Computed values

TaPrTe (space group P4/nmm) by PBEsol -> net magnetic moment 0.8 μB per atom
TiMn₂Co₄Sb (space group P4/nmm), (2,2) superlattice by PBEsol -> net magnetic moment 1.4 μB per atom
paraelectric hexagonal MnYO₃ by r2SCAN -> net magnetic moment 0.8 μB per atom [measured: MnYO3 (hexagonal, P63cm): saturation moment per atom = 0.04 μB (in a saturating field, average per Mn over oxygen-deficient strained film on Al2O3 with coexisting ferromagnetic and antiferromagnetic regions, SQUID magnetometry)]
Mn2NiCuBiSb (space group Pmm2), 1 + 1 superlattice by SCAN -> net magnetic moment 1.5 μB per atom
Cu₂Pt₂RuCoTi₂ (space group Pmmm), (1,1) superlattice by optB86b-vdW -> net magnetic moment 0.0 μB per atom
Cu3Au-type PtNi₃ by PBE -> net magnetic moment 0.6 μB per atom [measured: saturation moment per atom = 0.415 μB (Cu3Au type, 0 K, ordered state)]
NiPtFe₂ (space group P4/mmm) by PBEsol -> net magnetic moment 1.6 μB per atom
NiV₆Si (space group Pm3̄), (1,1) superlattice by rSCAN -> net magnetic moment 0.3 μB per atom
FeScBi₂O₆ (space group R3), (2,2) superlattice by PBE -> net magnetic moment 0.5 μB per atom
NiCoSi₂ (space group Pmm2) by PBE -> net magnetic moment 0.1 μB per atom
FePt2Ni (space group Pmmm) by LDA -> net magnetic moment 0.9 μB per atom
Cr₂ZrHfC₂N₂ (space group P3m1), (1,1) superlattice by HSE03 (remark: not the ground state) -> net magnetic moment 0.7 μB per atom
CoI₂, two-dimensional structure, two monolayers in the same orientation, iodine above iodine by LDA -> net magnetic moment 0.3 μB per atom
CoIrAl2 (space group P4/mmm) by PBEsol -> net magnetic moment 0.0 μB per atom
IrNi2Cu3 (space group P3m1) by r2SCAN -> net magnetic moment 0.3 μB per atom
CrZrN₂ (space group P4/mmm) by PBE -> net magnetic moment 0.7 μB per atom